| Crystal | Case | Functional | Remark | Result |
|---|---|---|---|---|
| dissociation of adsorbed MoCl into adsorbed Mo and Cl on Si-terminated Mo3Si(110) | - | RPBE//rev-vdW-DF2 | this method puts whole depositions too far uphill | reaction energy (each species adsorbed separately) 1.07 eV |
| amorphous SiO2 with 4.1 OH per nm² | reaction O-H* + MoOF4 → O-MoOF3* + HF, 1.45 nm² cell, gas at 10 Pa | transition-state theory on r2SCAN+rVV10 | this method missed its lab check on sticking probabilities; one patch of a glass that a learned potential made; the slab has a lower form | Arrhenius activation energy of the reaction from the adsorbed state (250 °C) 0.35 eV; log10 of the prefactor of the reaction from the adsorbed state in s⁻¹ (250 °C) 12.5; log10 of the rate constant of the reaction from the adsorbed state in s⁻¹ (250 °C) 9.1; log10 of the reverse rate constant in s⁻¹ (250 °C) 11.3; log10 of the reaction probability per collision (250 °C) 0.0 |
| CH3CH2O(ads) → CH3CHO(ads) + H(ads) on the Ru(0001) surface | - | rev-vdW-DF2 | this method missed its lab check | activation barrier from the adsorbed reactant 0.74 eV |
| gas-phase reaction SnMe3(NHtBu) → SnMe3 + NHtBu | - | a collision-limit estimate on ωB97M-V//PBE0-D3(BJ) | not checked against measurements | log10 of an upper bound on the high-pressure rate constant in s⁻¹ (200 °C) -13.4; log10 of an upper bound on the high-pressure rate constant in s⁻¹ (300 °C) -7.6; log10 of an upper bound on the high-pressure rate constant in s⁻¹ (400 °C) -3.6 |
| dissociation of isolated FeH⁻ to the Fe⁻ + H limit | - | ωB97M-V//ωB97X-D3(BJ) | not checked against measurements | dissociation energy at 0 K 2.64 eV |
| reaction Ir(C2H4)2(Cp)* + O* → Ir(cyclo[CCHCHCHCH])(C2H4)2* + OH* on Ir(111) | - | rev-vdW-DF2 | this method missed its lab check; a lower path, on which other bonds change too, may exist | activation barrier from the separately adsorbed reactants 0.64 eV |
| tetragonal (P42/nmc) Hf0.5Zr0.5O2 with S on 3.12% of the anion sites | stress-free, one quasi-random Hf16Zr16O62S2 cell | DFT-r2SCAN | not checked against measurements; the tetragonal cell is distorted, and is tetragonal only on average; the cell is held, and may deform if free | mean optical permittivity 5.01 |
| t-O2Zr | interstitial magnesium | DFT-r2SCAN | - | Bader charge of the Mg atom (defect charge +2) 1.72 e |
| the reaction C2H4* + O* → CH2CH* + OH* on Mo(111) | - | optB88-vdW//rev-vdW-DF2 | not checked against measurements | reaction energy (each species adsorbed separately) 0.53 eV |
| a free-standing (001) film of 6 cation layers cut from antipolar orthorhombic (Pbca) HfO2 | indexed on a 10.0 × 5.2 × 5.0 Å cell, with 2 HF taken up on each face per 52 Å² cell | r2SCAN+rVV10 | not checked against measurements | surface stress along the cell's 5.21 Å edge (positive if tensile) -0.10 N/m; surface stress perpendicular to the cell's 5.21 Å edge (positive if tensile) 0.75 N/m; magnitude of the shear surface stress along the cell's 5.21 Å edge 0.01 N/m |
| aqueous cleavage of the Sb-O bond of Sb(OH)2-OSb(OH)2 (a cluster model of the native oxide of a III-V compound of Sb) by HF | associative pathway, 3 additional explicit waters, etchant concentration 1 mol/L | ωB97M-V/SMD//B3LYP-D4 | this method missed its lab check; no saddle was found, so a constrained structure stands in for it | electronic energy of the third transition state relative to the separated reactants (Sb-O breaks) -50.0 kJ/mol |
| amorphous InGaZnO4 of low density (5.24 g/cm³) | H on metal at interstitial H (charge -1) | LAK on r2SCAN geometries | such values missed their lab check, which had only other elements; a learned potential made the glass; some sites aren't minima in HSE06; some sites include a lasting rearrangement of the glass; most sites probably have a lower form | size of the quadrupole coupling C_Q of ²H (mean over 32 sites) 0.062 MHz; size of the quadrupole coupling C_Q of ²H (lowest of 32 sites) 0.029 MHz; size of the quadrupole coupling C_Q of ²H (highest of 32 sites) 0.089 MHz; scatter (1σ) of the size of the quadrupole coupling C_Q of ²H (over 32 sites) 0.015 MHz; size of the quadrupole coupling C_Q of ²H (mean over the 6 sites where it's bonded to 1 Ga) 0.075 MHz; size of the quadrupole coupling C_Q of ²H (mean over the 5 sites where it's bonded to 1 In) 0.054 MHz |